{"compound": "In-Ga-O in the amorphous phase (In:Ga at. ratio 1:1)", "system": "In atom (bonded to 5 O; 3.62 Å from the defect) at interstitial H (charge +1; as a hydroxyl; nearest metals Ga at 2.5 Å, In at 2.6 Å, Ga at 2.6 Å, Ga at 2.7 Å and In at 2.8 Å)", "method": "LAK on r2SCAN geometries", "remark": "such values missed their lab check, which had only other elements; a learned potential made the glass; includes a lasting rearrangement of the glass", "quadrupole coupling C_Q of ¹¹⁵In [MHz]": 172}
{"compound": "IrF₆ on the (211) surface of iridium precovered with 11.0 fluorine atoms per nm²", "system": "simulation cell of 1.09 nm² in the surface plane", "method": "RPBE//rev-vdW-DF2", "remark": "the same calculation in rev-vdW-DF2 missed its lab check on clean surfaces; the layer rearranges into a higher form than its reference, and a lower one may exist", "adsorption energy (negative if bound) [eV]": 1.37}